Calculated properties

When an oxygen-for-fluorine substitution (O_F) (next to 8 F, 1 La, 1 Na and 2 Sr) in NaSrLaF6 (P3) (doped with 5.56% oxygen) is calculated with r2SCAN+D3(BJ)-ATM, the total spin magnetic moment of the cell is 1 μ_B and the largest single-site spin moment (m_max) is 0.906 μ_B.

We ran MS-B86bl on a neutral H interstitial in Rb2PdH6 (Fm-3m) (36-atom cell) and found that its total spin magnetic moment of the cell is 1 μ_B and its largest single-site spin moment (m_max) is 0.345 μ_B.

When a fluorine-for-oxygen substitution (F_O) (4-fold site) in RbScSe2O6 (P6_3mc) (substituted fraction x = 1/24) is calculated with r2SCAN+rVV10, the total spin magnetic moment of the cell is 1 μ_B and the largest single-site spin moment (m_max) is 0.192 μ_B.

We ran rSCAN on a neutral In vacancy (site 4 of 7) in In7AlP7As (Pm) (32-atom cell) (remark: doubtful: the moment doesn't fit the electron count, so bands are partly filled on this k-mesh) and found that its total spin magnetic moment of the cell is 1.548 μ_B and its largest single-site spin moment (m_max) is 0.267 μ_B.

We ran optB88-vdW on a neutral indium vacancy (V_In) (site 3 of 5) in ordered InP0.5As0.5 (Pmm2) (supercell of 32 atoms) (remark: doubtful) and found that its total spin magnetic moment of the cell is 0.909 μ_B.

When Bi substituting for Te (site 1 of 7) in Cd8SeTe7 (P3m1) (1 in 21) is calculated with DFT-PBEsol (remark: doubtful: the moment doesn't fit the electron count, so bands are partly filled on this k-mesh), the total spin magnetic moment of the cell is 0.550 μ_B and the largest single-site spin moment (m_max) is 0.121 μ_B.

When a neutral Cl vacancy in Rb2MnHgCl6 (R-3) (30-atom cell) is calculated with DFT (LDA) (remark: not the ground state), the total spin magnetic moment of the cell is 14 μ_B and the largest single-site spin moment (m_max) is 4.653 μ_B.

We ran DFT-r2SCAN on a neutral oxygen vacancy (V_O) (site 1 of 4) in UCu2P2O10 (C2/m) (supercell of 30 atoms) and found that its total spin magnetic moment of the cell is 0.000 μ_B and its largest single-site spin moment (m_max) is 0.693 μ_B.

We ran DFT-r2SCAN on neutral antisite antimony on the zinc sublattice (Sb_Zn) in Sr2ZnNSb (P2_1/m) (supercell of 30 atoms) and found that its total spin magnetic moment of the cell is 1 μ_B and its largest single-site spin moment (m_max) is 0.181 μ_B.

We ran DFT (LDA) on a neutral Tl vacancy in TlSnCl3 (R-3) (30-atom cell) and found that its total spin magnetic moment of the cell is 0.999 μ_B and its largest single-site spin moment (m_max) is 0.325 μ_B.

We ran DFT (LDA) on a neutral indium vacancy (V_In) (next to 4 As) in In2Al4As3Sb3 (P3m1) (supercell of 48 atoms) (remark: doubtful: the moment doesn't fit the electron count, so bands are partly filled on this k-mesh) and found that its total spin magnetic moment of the cell is 1.158 μ_B and its largest single-site spin moment (m_max) is 0.206 μ_B.

When a neutral Zn vacancy in Sr2MnZnO2S2 (Cm) (32-atom cell) is calculated with DFT-r2SCAN, the total spin magnetic moment of the cell is 0.000 μ_B and the largest single-site spin moment (m_max) is 3.853 μ_B.

When Te substituting for Ru in Ba3CaRu2O9 (P63/mmc) (1 in 4) is calculated with Hartree-Fock (remark: not the ground state), the total spin magnetic moment of the cell is 8 μ_B and the largest single-site spin moment (m_max) is 2.334 μ_B.

We ran DFT (LDA) on Ca substituting for Lu in fergusonite LuNbO4 (C2/c) (1 in 4) (remark: doubtful) and found that its total spin magnetic moment of the cell is 0.016 μ_B and its largest single-site spin moment (m_max) is 0.001 μ_B.

We ran r2SCAN+D3(BJ)-ATM on a magnesium-for-aluminum substitution (Mg_Al) (site 1 of 2) in Ga3Al2N4P (Cm) (substituted fraction x = 1/6) (remark: doubtful) and found that its total spin magnetic moment of the cell is 0.333 μ_B and its largest single-site spin moment (m_max) is 0.067 μ_B.

When a neutral S vacancy in NiCr2S4 (Fd-3m) (28-atom cell) is calculated with DFT-HSE06 (remark: doubtful), the total spin magnetic moment of the cell is 18 μ_B and the largest single-site spin moment (m_max) is 3.096 μ_B.

When an arsenic-for-selenium substitution (As_Se) (next to 3 Sn) in HfSnSe4 (P-3m1) (substituted fraction x = 1/16) is calculated with rev-vdW-DF2 (remark: doubtful: the moment doesn't fit the electron count, so bands are partly filled on this k-mesh), the total spin magnetic moment of the cell is 0.568 μ_B and the largest single-site spin moment (m_max) is 0.113 μ_B.

We ran DFT-PBEsol on a phosphorus-for-oxygen substitution (P_O) (site 2 of 2) in NaZnSO4F (C2/c) (substituted fraction x = 1/16) and found that its total spin magnetic moment of the cell is 1 μ_B and its largest single-site spin moment (m_max) is 0.396 μ_B.

We ran r2SCAN+D3(BJ)-ATM on an antimony-for-tellurium substitution (Sb_Te) (site 1 of 4) in In8Te4Se3S (P3m1) (substituted fraction x = 1/12) (remark: doubtful) and found that its total spin magnetic moment of the cell is 0.333 μ_B and its largest single-site spin moment (m_max) is 0.047 μ_B.

We ran HISS on a neutral aluminum vacancy (V_Al) (10-fold site) in LaFe4Al8 (I4/mmm) (supercell of 26 atoms) (remark: doubtful) and found that its total spin magnetic moment of the cell is 20.59 μ_B.

When a lithium-for-gallium substitution (Li_Ga) in cubic gallium mononitride (substituted fraction x = 1/16) is calculated with BEEF-vdW (remark: doubtful: the moment doesn't fit the electron count, so bands are partly filled on this k-mesh), the total spin magnetic moment of the cell is 1.833 μ_B and the largest single-site spin moment (m_max) is 0.219 μ_B.

When a neutral yttrium vacancy (V_Y) in LiYS2 (I4_1/amd) (supercell of 32 atoms) is calculated with HISS (remark: doubtful), the total spin magnetic moment of the cell is 3 μ_B.

We ran mBJ on a sodium-for-germanium substitution (Na_Ge) in half-Heusler TiPtGe (F-43m) (substituted fraction x = 1/8) (remark: doubtful: the moment doesn't fit the electron count, so bands are partly filled on this k-mesh) and found that its total spin magnetic moment of the cell is 1.667 μ_B and its largest single-site spin moment (m_max) is 0.431 μ_B.

When Si substituting for As in BaTiAs2O8 (C2/m) (1 in 8) is calculated with DFT-PBEsol, the total spin magnetic moment of the cell is 0.986 μ_B and the largest single-site spin moment (m_max) is 0.257 μ_B.

We ran DFT-r2SCAN on a neutral indium vacancy (V_In) (site 2 of 2) in SrIn2SnO6 (R3) (supercell of 40 atoms) and found that its total spin magnetic moment of the cell is 3 μ_B and its largest single-site spin moment (m_max) is 0.294 μ_B.

We ran DFT-r2SCAN on neutral antisite gallium on the phosphorus sublattice (Ga_P) (next to 4 Al) in Ga2Al3P3Sb2 (Imm2) (supercell of 30 atoms) (remark: doubtful) and found that its total spin magnetic moment of the cell is 0.333 μ_B and its largest single-site spin moment (m_max) is 0.062 μ_B.

We ran DFT-PBEsol on a neutral In vacancy (site 1 of 4) in In4Ga3AlP8 (Pm) (32-atom cell) (remark: doubtful) and found that its total spin magnetic moment of the cell is 0.953 μ_B.

We ran r2SCAN+D4 on In substituting for Se in CaSeO3 (P21/c) (1 in 8) and found that its total spin magnetic moment of the cell is 1 μ_B and its largest single-site spin moment (m_max) is 0.376 μ_B.

When a bismuth-for-titanium substitution (Bi_Ti) in lithium niobate-type magnesium titanium trioxide (substituted fraction x = 1/8) is calculated with DFT-PBEsol, the total spin magnetic moment of the cell is 0.998 μ_B and the largest single-site spin moment (m_max) is 0.170 μ_B.

We ran DFT-r2SCAN on neutral antisite aluminum on the antimony sublattice (Al_Sb) (site 1 of 3) in InAl5As3Sb3 (P3m1) (supercell of 36 atoms) (remark: doubtful: the moment doesn't fit the electron count, so bands are partly filled on this k-mesh) and found that its total spin magnetic moment of the cell is 0.668 μ_B and its largest single-site spin moment (m_max) is 0.059 μ_B.

We ran DFT (LDA) on Sn substituting for Sb (site 2 of 2) in GeSbF5 (P1) (1 in 4) and found that its total spin magnetic moment of the cell is 1 μ_B and its largest single-site spin moment (m_max) is 0.410 μ_B.

We ran DFT-HSE06 on a neutral chlorine vacancy (V_Cl) in cesium hexachloroosmate(IV) (Fm-3m) (supercell of 36 atoms) and found that its total spin magnetic moment of the cell is 7 μ_B and its largest single-site spin moment (m_max) is 1.629 μ_B.